First-principles data

* gold aluminum sulfide (AuAlS2) (C2/c), (001) surface, 5.8 Å film: HSE12s calculated E_gap 3.06 eV